LaPRh in P63/mmc, hexagonal was studied in WC, where its formation enthalpy equals -1.3 eV/atom.
AlInO4Zn in R3m, rhombohedral was studied in SevenNet-0 (machine-learned potential), where its formation enthalpy equals -2.1 eV/atom.
Within BLYP, Cd3Mg2S3Se2 in R3m, rhombohedral is found to have a formation enthalpy of -1.1 eV/atom.
Within WC, Sr7CaAs4 in R3m is found to have a formation enthalpy of -0.9 eV/atom.
Within SevenNet-l3i5 (machine-learned potential), GeLiNO in R3m, rhombohedral is found to have a formation enthalpy of -1.1 eV/atom.
RhSi2Y2 in P4/mbm, tetragonal was studied in HSE06, where its formation enthalpy equals -1.1 eV/atom.
AlAs3BiIn3 in R3m, rhombohedral was studied in r2SCAN+D4 (remark: doubtful: it includes the strain energy of another functional's geometry), where its formation enthalpy equals -0.3 eV/atom.
Within RPA@r2SCAN, Ga4NP2Sb in P3m1, trigonal is found to have a formation enthalpy of -0.2 eV/atom.
Within HSE06, HfNi2Pt in P4/mmm, tetragonal is found to have a formation enthalpy of -0.8 eV/atom.
LaSe2 (lanthanum diselenide) in Immm, orthorhombic was studied in r2SCAN, where its formation enthalpy equals -2.0 eV/atom.
MnTaZr2 in Immm, orthorhombic was studied in LDA, where its formation enthalpy equals 0.1 eV/atom.
GaPtSrY in Amm2, orthorhombic was studied in LDA, where its formation enthalpy equals -0.8 eV/atom.
CrSc5 in Cmmm, orthorhombic was studied in PET-OMat-S (machine-learned potential) (remark: not the ground state), where its formation enthalpy equals 0.1 eV/atom.
Cl6CsInK2 in R-3, rhombohedral was studied in PBEsol, where its formation enthalpy equals -1.7 eV/atom.
Al5CuTi2 in Cmmm, orthorhombic was studied in mBEEF (remark: doubtful: it includes the strain energy of another functional's geometry), where its formation enthalpy equals -0.5 eV/atom.
Within PET-OMAD-S (machine-learned potential), CdHg2Mg2Te5 in R3m is found to have a formation enthalpy of -0.5 eV/atom.